Compound	Symmetry	Theory	Result
PbMgGe2Cl14	P-31c	vdW-DF-cx	density 2.60 g/cm3
rhombohedral CsTaB6O12	No. 148	r2SCAN+rVV10	density 3.90 g/cm3; cohesive energy Ec 6.75 eV atom⁻¹
rhombohedral Ta2AsSe2	No. 160	r2SCAN+D4	density 9.79 g/cm3; total density of states (TDOS) at EF 0.38 per eV per atom
LaAl3C3	R3m	r2SCAN	density 4.48 g/cm3; cohesive energy Ec 5.61 eV atom⁻¹